DFT results

According to PET-OMat-S (machine-learned potential), ordered Ga0.75Al0.25P (Pmm2, orthorhombic) has a formation energy per atom of -0.47 eV atom⁻¹.
At the PET-OMat-S (machine-learned potential) level, AuAlS2 (C2/c) shows a formation energy per atom of -0.70 eV atom⁻¹.
At the BEEF-vdW level, Ta5Pt (Cmmm) shows a formation energy per atom of -0.21 eV atom⁻¹.
At the DFT-PBEsol level, Sn2Sb2Te2Se3 (Cm) shows a formation energy per atom of -0.23 eV atom⁻¹.
At the hybrid DFT (HSE06) level, AlAu2CaGa (I-4m2, tetragonal) shows a formation energy per atom of -0.58 eV atom⁻¹.
According to RPA@r2SCAN, BeNNa (P63/mmc, hexagonal) has a formation energy per atom of -0.67 eV atom⁻¹.
At the hybrid DFT (HSE06) level, CsKTl2O2 (Cm) shows a formation energy per atom of -0.89 eV atom⁻¹.
According to PET-OMat-S (machine-learned potential), Ba2BiCd6Sb (Amm2, orthorhombic) has a formation energy per atom of -0.42 eV atom⁻¹.
At the hybrid DFT (HSE06) level, ordered Mo0.25W0.75O3 (Cm, monoclinic) shows a formation energy per atom of -2.06 eV atom⁻¹.
According to DFT (r2SCAN), ordered In0.5Ga0.25Al0.25P0.75Sb0.25 (Cm, monoclinic) has a formation energy per atom of -0.37 eV atom⁻¹.
At the hybrid DFT (HSE06) level, Ag2BaTe2 (I4/mmm, tetragonal) shows a formation energy per atom of -0.92 eV atom⁻¹.
At the rSCAN level, CsHI2 (I4/mcm, tetragonal) shows a formation energy per atom of -1.02 eV atom⁻¹.
At the DFT-PBEsol level, O3S3SbScZn2 (P1, triclinic) shows a formation energy per atom of -1.31 eV atom⁻¹.
At the MS0 level, ordered CuIn0.5Ga0.5O2 (P2/m, monoclinic) shows a formation energy per atom of -1.30 eV atom⁻¹.
At the DFT-PBEsol level, Ba2Bi2O5 (P4/mmm, tetragonal) shows a formation energy per atom of -1.90 eV atom⁻¹.
According to MS-B86bl, AuNi3 (Pm-3m) has a formation energy per atom of 0.07 eV atom⁻¹.
According to r2SCAN+rVV10, Hf2S2Se4W (C2, monoclinic) has a formation energy per atom of -1.16 eV atom⁻¹.
At the DFT (LDA) level, O7Si2SnZr (C2, monoclinic) (remark: doubtful: it includes the strain energy of another functional's geometry) shows a formation energy per atom of -3.00 eV atom⁻¹.
According to PET-OMat-S (machine-learned potential), SbTa2Ti (Ama2, orthorhombic) has a formation energy per atom of -0.20 eV atom⁻¹.
According to TPSS, AlCdInS4 (I-4, tetragonal) (remark: doubtful: it includes the strain energy of another functional's geometry) has a formation energy per atom of -0.72 eV atom⁻¹.
According to SOGGA, zircon DyO4V has a formation energy per atom of -2.97 eV atom⁻¹.
At the SevenNet-l3i5 (machine-learned potential) level, Ta4Nb2C3 (P31m) shows a formation energy per atom of -0.60 eV atom⁻¹.
According to PBEsol+D3(BJ), ordered InP0.8As0.2 (Imm2, orthorhombic) (remark: doubtful: it includes the strain energy of another functional's geometry) has a formation energy per atom of -0.13 eV atom⁻¹.
At the hybrid DFT (HSE06) level, Ga2MnNi3 (P-3m1, trigonal) (remark: doubtful) shows a formation energy per atom of -0.43 eV atom⁻¹.